First-principles data

| formula | space group | case | method | remark | result |
|---|---|---|---|---|---|
| ordered Hf0.5Zr0.5O2 | Pc, No. 7 | pair made of a N-for-O substitution and a C-for-O substitution, polar orthorhombic phase, Hf and Zr in alternate (001) planes, charge 0, spin 1/2, on the O site with 2 Hf and 2 Zr at a mean 2.19 Å and the O site with 2 Hf and 2 Zr at a mean 2.19 Å, about C1 symmetry, nucleus: C with 1 N at 1.43 Å, 2 Zr at 2.19 to 2.20 Å and 2 Hf at 2.38 to 2.60 Å, part of the defect and with the most spin | DD-PBE0 on HSE06 geometries | - | A_iso(¹³C) 39.6 MHz; ¹³C anisotropic hyperfine parameter b (A∥ = a + 2b) 49.3 MHz; local spin population from Voronoi analysis 0.529 electrons |
| intermediate in the aqueous cleavage of the Ge-Ge bond of GeH-Ge at a corner of a ten-atom cage cut from germanium and capped with H, as on a (111) face (a cluster model of germanium) by OH⁻ | - | 3 further explicit waters, etchant at 1 mol/L, direct path with no adduct; at this point: with the bond broken and a new group on the center | ωB97M-V/SMD//B3LYP-D4 | - | partial charge on the central Ge from IAO population analysis 0.56 e; intrinsic atomic orbital (IAO) charge of the departing germanium -0.39 e; Ge-O Wiberg bond order (new bond) 0.72 |
| Cl substituting for Si at the coincidence interface of tetragonal MoSi2(110) with Ru(0001) | - | one solute atom per 1.24 nm², matched at 7:19 surface cells, rotated by 4.2°, Ru strained by 1.6% and 1.3% | r²SCAN | not checked against measurements; an idealized interface, with no sites tried inside the Ru | segregation energy at the most stable site, relative to a substitutional site in bulk MoSi2 (negative = favorable segregation) -1.73 eV |
| Hf adatom on free-standing 1L 1H-WSe2 with one top-face Se atom exchanged for O | - | where it lands from above, in a periodic sheet of 81 atoms | r²SCAN+rVV10 | - | ε_HOMO relative to E_vac on the atom's side -4.03 eV; ε_LUMO relative to E_vac on the atom's side -3.71 eV |
| HfO2(001) (monoclinic, hydroxylated, bridging OH at 7.6 nm⁻²) | - | adsorbed product of the step O-H* + Ta(NMe2)5 → O-Ta(NMe2)4* + HNMe2, coverage 0.95 per nm² | r²SCAN on r²SCAN+rVV10 geometries | the product may have lower forms | adsorbate-induced vacuum level shift relative to the adsorbate-free surface -0.75 eV |
| diamond(100)(2×1) with each dimer atom capped by one H | - | etch step (*C)2(*CH)CH + OH(g) → (*C)2(*CH)C• + H2O(g) (OH• taking H), 1.01 nm² cell | HSE06-D3(BJ)//r²SCAN+rVV10 with a CCSD(T) cluster correction | this method missed its lab check on barriers; no saddle was found; semilocal DFT tends to lower or remove radicals' barriers; the barrier from the intact adsorbed state is unknown | overall energy barrier, desorption included (largest energy rise from any state to any later state) 0.27 eV |
| H transfer from adsorbed CH3OH to the surface, leaving adsorbed CH2OH, on Ru(0001) already bearing 1.9 MeCp ligands per square nanometer | - | 1.59 nm² cell | harmonic transition-state theory on rev-vdW-DF2 | this method missed its lab check on clean surfaces' barriers; any barrier to entering the layer is left out | log10 of the unblocked reaction probability per gas-surface encounter at 300 °C (no blocking by the layer) -3.7 |
| BN (boron nitride) | F-43m, No. 216 | pair made of a Si-for-B substitution and a C-for-B substitution, charge +1, spin 1/2, about Cs symmetry, nucleus: B with 4 N at 1.54 to 1.60 Å, 2.59 Å from the atom with the most spin, mean of 2 alike | r²SCAN on HSE06 geometries | this charge is never the stable one; in a test radical the isotropic part was over 25% off the all-electron value | ¹¹B Fermi contact term A_iso 6.28 MHz; ¹¹B anisotropic hyperfine constant b (A∥ = a + 2b) 1.31 MHz |
| gaseous Ge(SiH3) | - | name: (silyl)germanium | G0W0@ωB97X-D3(BJ)//ωB97X-D3(BJ) | not checked against measurements | vertical ionization energy from occupied level 7 (counted from the HOMO, degenerate levels as one) 18.1 eV |
| Cl-covered Rh(100) at a coverage of 20.9 Cl atoms/nm², starting from the clean surface | - | 1.15 nm² cell | r²SCAN+rVV10 | a rebuilt layer, which a real surface needn't reach; from a provisional projection; its electronic state is in doubt; r2SCAN+rVV10's magnetism here may be an artefact | mean ICOHP per Cl–Rh bond for added Cl coordinated to 3 Rh and lying more than 0.6 Å below at least one of them -1.91 eV; average order of the Cl–Rh bonds as given by ICOBI for introduced chlorine (coordinated by 3 Rh, at least one exceeding its height by more than 0.6 Å) 0.28 |
| reaction Ni(Me-amd)2(g) + 7/2 CH3OH(g) → Ni(s) + 7/2 CO(g) + 2 N2(g) + 8 CH4(g) | - | Me-amd: N,N'-dimethylacetamidinate | optB88-vdW//rev-vdW-DF2 | this method missed its lab check, putting depositions too far uphill | electronic contribution to the reaction energy -1.93 eV; Δ_rG at 200 °C, p_i = 1 bar for every gas -8.62 eV; Δ_rG at 300 °C, p_i = 1 bar for every gas -9.82 eV; Δ_rG at 400 °C, p_i = 1 bar for every gas -11.02 eV |
| V_N–2H complex near the interface of Si3N4 on the polar GaN faces | - | 6.0 Å into the GaN from interface 2, the N face, (000-1), of GaN against Si3N4 | HSE | one site in one model; its depth differs with its charge; this method missed its lab check | ε(+3/+1) − E_VBM, GaN 1.82 eV |
| the gas-phase protolysis SiClI2CH3 + HI → SiClI3 + CH4 | - | - | PBE0-D3(BJ)//ωB97X-D3(BJ) | - | heat of reaction ΔH at 298 K -58.2 kJ mol⁻¹ |
| Ge (germanium) | - | Cr on a lattice site, at the measured lattice, charge -1, spin 3/2, about C3v symmetry, nucleus: Ge with 3 Ge at 2.43 Å and 1 Cr at 2.45 Å, 2.45 Å from the atom with the most spin | HSE | may be spin-contaminated; sensitive to the k-mesh | local spin population from Voronoi analysis -0.019 electrons; site-projected net spin of s character (PAW sphere) -0.012 electrons; p-orbital spin population in the atom's PAW sphere -0.036 electrons; integrated d spin density inside the atomic PAW sphere 0.006 electrons |
| aqueous conversion of [VO(HPO4)(H2O)4] (distorted octahedral, doublet, ligand bound by 1 phosphoryl O, protonated at phosphoryl O) to [VO(HPO4)(H2O)3] (octahedral, doublet, ligand bound by 2 phosphoryl O, protonated at phosphoryl O) | - | balanced by liquid water; ligand, in any protonation state: phosphate | r²SCAN-D4/SMD//B3LYP-D4 with no outer waters | not checked against measurements | standard Gibbs energy change (ΔG°, 25 °C) 0.7 kJ mol⁻¹ |
| bixbyite yttrium sesquioxide | - | Sb-for-Y substitution, on the Y site with 6 O neighbours at a mean 2.28 Å, net spin 1 μB at charge -3 and 0 μB at charge -4 | DD-r²SCAN | it has rearranged away from the named sites; one charge is never the lowest (negative U); the same atoms are lower as another defect | generalised configuration coordinate offset ΔQ between the -3 and -4 charge states 3.05 amu^½ Å; largest shift in atomic position between the relaxed -3 and -4 charge states 0.22 Å |